First-principles data

We ran HSE06 hybrid DFT on zircon ThGeO₄ and found that its formation energy is -2.90 eV/atom.

We ran DFT (PBE) on orthorhombic B3 C2 Ta4 in Cmcm and found that its formation energy is -0.69 eV/atom.

We ran HSE06 hybrid DFT on NaLiGeO3 in C2/m and found that its formation energy is -1.88 eV/atom.

We ran r2SCAN+U on rhombohedral Ca1 Co1 O6 Tc2 in R3 and found that its formation energy is -1.99 eV/atom.

When tetragonal O4 Os1 Rb2 in I4/mmm is calculated with r2SCAN meta-GGA, the formation energy is -1.46 eV/atom.

We ran r2SCAN+U on tetragonal Fe2 O6 U1 in P4₂/mnm and found that its formation energy is -2.33 eV/atom.

We ran r2SCAN+rVV10 on orthorhombic Br1 I3 Rb4 in Cmmm and found that its formation energy is -1.77 eV/atom.

When NbRhAs in Pnma is calculated with r2SCAN meta-GGA, the formation energy is -0.66 eV/atom.

When hexagonal B6 Eu1 Nb2 in P6/mmm is calculated with r2SCAN meta-GGA, the formation energy is -0.67 eV/atom.

When tetragonal Ir6 Mn6 Os1 in I4mm is calculated with r2SCAN meta-GGA, the formation energy is -0.39 eV/atom.

We ran r2SCAN+U on orthorhombic F7 Fe1 K1 Mn1 in Imma and found that its formation energy is -2.82 eV/atom.

When monoclinic Ga1 Rb5 Se4 in P2₁/m is calculated with DFT (PBE), the formation energy is -1.02 eV/atom.

We ran r2SCAN meta-GGA on tetragonal Be1 Li1 N1 in I4̄ and found that its formation energy is -0.87 eV/atom.

When AlSiSe3 in R-3 is calculated with r2SCAN+rVV10, the formation energy is -0.73 eV/atom.

We ran DFT (PBE) on hexagonal Rh1 Sb3 Zr5 in P6₃/mcm and found that its formation energy is -0.74 eV/atom.

When hexagonal Be3 Co1 in P6₃/mmc is calculated with r2SCAN meta-GGA, the formation energy is -0.18 eV/atom.

When orthorhombic Bi1 F1 O1 in Pbcm is calculated with r2SCAN meta-GGA, the formation energy is -1.95 eV/atom.

When hexagonal As1 Ti1 Zr1 in P6̄2m is calculated with DFT (PBEsol), the formation energy is -1.04 eV/atom.

We ran r2SCAN+rVV10 on orthorhombic Hf1 S3 Se2 in Cmcm and found that its formation energy is -0.70 eV/atom.

When Ru2Ga3 in I4/mmm (no spin) is calculated with r2SCAN meta-GGA, the formation energy is -0.34 eV/atom.

We ran DFT (PBE) on triclinic Ba1 H3 O5 Sb1 in P1̄ and found that its formation energy is -1.58 eV/atom.

When rhombohedral Cl1 I1 Pd1 in R3̄ is calculated with r2SCAN+rVV10, the formation energy is -0.46 eV/atom.

We ran r2SCAN+rVV10 on triclinic Al1 Br4 Nb1 Se4 in P1̄ and found that its formation energy is -0.87 eV/atom.

When CsMnBi in P4/nmm is calculated with r2SCAN meta-GGA, the formation energy is -0.39 eV/atom.